First-principles data

- ordered PbSnI3.5Br0.5, freestanding sheet: DFT-r2SCAN (remark: doubtful) ionization potential 6.31 eV
- GeBi2Te4, freestanding sheet: DFT-PBEsol ionization potential 5.16 eV